DFT results

## AgBiTe2 (silver bismuth telluride) (P3m1)
r²SCAN+rVV10 results
density: 7.32 g/cc
decomposition energy ΔEd (compound minus competing phases): 29 meV atom⁻¹
atomization energy per atom: 2.85 eV/atom
experimental value: AgBiTe2 (room-temperature phase, hexagonal): density = 8.3 g/cm³ (298 K, not thermodynamically stable, X-ray)

## high-temperature monoclinic bismuth phosphate
DFT (r2SCAN) results
density: 6.19 g/cc
decomposition energy ΔEd (compound minus competing phases): -90 meV atom⁻¹
atomization energy per atom: 4.93 eV/atom
experimental value: density = 6.323 g/cm³

## VHfCa2O6 (P2_1/c)
r²SCAN+U results
density: 5.74 g/cc

## ScCuTe2 (P3m1)
r²SCAN+rVV10 results
density: 5.91 g/cc
atomization energy per atom: 4.23 eV/atom

## Re4WTa3 (Im-3m)
DFT-PBE results
density: 18.85 g/cc
decomposition energy ΔEd (compound minus competing phases): 18 meV atom⁻¹
atomization energy per atom: 8.31 eV/atom
density of states at the Fermi level: 0.42 per eV per atom

## PtBe2 (Pnma)
DFT (r2SCAN) results
density: 11.35 g/cc
decomposition energy ΔEd (compound minus competing phases): 35 meV atom⁻¹
atomization energy per atom: 5.05 eV/atom
density of states at the Fermi level: 0.23 per eV per atom

## RbLi2Bi (Pmmn)
r²SCAN+rVV10 results
density: 4.18 g/cc
decomposition energy ΔEd (compound minus competing phases): -20 meV atom⁻¹
atomization energy per atom: 2.25 eV/atom

## tetragonal potassium azide
DFT (r2SCAN) results
density: 2.06 g/cc
decomposition energy ΔEd (compound minus competing phases): -36 meV atom⁻¹
atomization energy per atom: 4.00 eV/atom
experimental value: density = 2.04 g/cm³ (293 K)

## Ba2O2F2 (I4/mmm)
DFT (r2SCAN) results
density: 5.43 g/cc
decomposition energy ΔEd (compound minus competing phases): 207 meV atom⁻¹
atomization energy per atom: 4.85 eV/atom

## RuNiSbO6 (P4_2nm)
r²SCAN+U results
density: 6.43 g/cc
density of states at the Fermi level: 0.037 per eV per atom

## Mg4BaGe3 (P4/mmm)
DFT (r2SCAN) results
density: 4.01 g/cc
decomposition energy ΔEd (compound minus competing phases): -7 meV atom⁻¹
atomization energy per atom: 3.05 eV/atom
density of states at the Fermi level: 0.07 per eV per atom

## TaLu2NaO6 (P2_1)
r²SCAN+rVV10 results
density: 8.80 g/cc
decomposition energy ΔEd (compound minus competing phases): -4 meV atom⁻¹
atomization energy per atom: 7.00 eV/atom

## Ga3S3Br2Cl (P2_1)
DFT-PBE results
density: 2.55 g/cc
decomposition energy ΔEd (compound minus competing phases): -2 meV atom⁻¹
atomization energy per atom: 3.19 eV/atom

## InNaF4 (I4_1/amd)
DFT (r2SCAN) results
density: 4.95 g/cc
decomposition energy ΔEd (compound minus competing phases): 6 meV atom⁻¹

## Mg2EuSi2 (P4/mmm)
DFT (r2SCAN) results
density: 3.96 g/cc
decomposition energy ΔEd (compound minus competing phases): 10 meV atom⁻¹
atomization energy per atom: 3.39 eV/atom
density of states at the Fermi level: 0.46 per eV per atom

## CsSiCl3 (Pm-3m)
r²SCAN+rVV10 results
density: 3.29 g/cc
decomposition energy ΔEd (compound minus competing phases): 268 meV atom⁻¹
atomization energy per atom: 3.34 eV/atom

## Fe2MnS4 (R3m)
DFT (r2SCAN) results
density: 3.89 g/cc
atomization energy per atom: 4.15 eV/atom
density of states at the Fermi level: 0.54 per eV per atom

## Be3Mn (Cmmm)
DFT-PBE results
density: 3.81 g/cc
decomposition energy ΔEd (compound minus competing phases): 249 meV atom⁻¹
atomization energy per atom: 3.71 eV/atom
density of states at the Fermi level: 0.51 per eV per atom

## Cu2LiP (P-3m1)
DFT (r2SCAN) results
density: 5.29 g/cc
decomposition energy ΔEd (compound minus competing phases): 45 meV atom⁻¹
atomization energy per atom: 3.52 eV/atom
density of states at the Fermi level: 0.10 per eV per atom

## BiSmPo (P4/nmm)
r²SCAN+rVV10 results
density: 9.99 g/cc
decomposition energy ΔEd (compound minus competing phases): -74 meV atom⁻¹
density of states at the Fermi level: 0.27 per eV per atom

## RuCrSrBaO6 (F-43m)
DFT (r2SCAN) results
density: 6.48 g/cc
decomposition energy ΔEd (compound minus competing phases): 26 meV atom⁻¹
atomization energy per atom: 5.46 eV/atom

## SnMg2Li (Fm-3m)
DFT (r2SCAN) results
density: 3.39 g/cc
decomposition energy ΔEd (compound minus competing phases): 143 meV atom⁻¹
atomization energy per atom: 2.22 eV/atom
density of states at the Fermi level: 0.47 per eV per atom

## CaPu2O6 (C2/c)
DFT (r2SCAN) results
density: 9.08 g/cc
decomposition energy ΔEd (compound minus competing phases): -20 meV atom⁻¹
atomization energy per atom: 6.05 eV/atom

## Pt2EuSb (P6_3/mmc)
DFT (r2SCAN) results
density: 12.76 g/cc
decomposition energy ΔEd (compound minus competing phases): 124 meV atom⁻¹
atomization energy per atom: 4.84 eV/atom
density of states at the Fermi level: 1.12 per eV per atom

## ThRh2Zn2 (I4/mmm)
DFT-PBE results
density: 10.34 g/cc
decomposition energy ΔEd (compound minus competing phases): 54 meV atom⁻¹
atomization energy per atom: 4.54 eV/atom
density of states at the Fermi level: 0.45 per eV per atom

## RuScNi2O6 (R3)
r²SCAN+U results
density: 5.71 g/cc

## BeTa4B7 (C2)
DFT (r2SCAN) results
density: 12.07 g/cc
decomposition energy ΔEd (compound minus competing phases): 31 meV atom⁻¹
atomization energy per atom: 7.29 eV/atom
density of states at the Fermi level: 0.22 per eV per atom

## Mn3K2S4 (Ibam)
r²SCAN+rVV10 results
density: 3.01 g/cc
decomposition energy ΔEd (compound minus competing phases): -51 meV atom⁻¹
atomization energy per atom: 4.02 eV/atom
experimental value: Mn3K2S4 (orthorhombic): density = 2.85 g/cm³ (single crystal, pycnometry)

## CuLi5O4 (C2/m)
DFT (r2SCAN) results
density: 2.87 g/cc
decomposition energy ΔEd (compound minus competing phases): 7 meV atom⁻¹
atomization energy per atom: 4.04 eV/atom

## Be2RhMn (Fm-3m)
DFT (r2SCAN) results
density: 6.92 g/cc
decomposition energy ΔEd (compound minus competing phases): 4 meV atom⁻¹
atomization energy per atom: 4.56 eV/atom
density of states at the Fermi level: 0.25 per eV per atom

## Ti3Ni3BeP2 (P-62m)
DFT (r2SCAN) results
density: 6.01 g/cc
atomization energy per atom: 5.23 eV/atom
density of states at the Fermi level: 0.325 per eV per atom

## FeMn3C2 (Pm)
DFT (r2SCAN) results
density: 6.67 g/cc
decomposition energy ΔEd (compound minus competing phases): 44 meV atom⁻¹
atomization energy per atom: 4.94 eV/atom
density of states at the Fermi level: 0.42 per eV per atom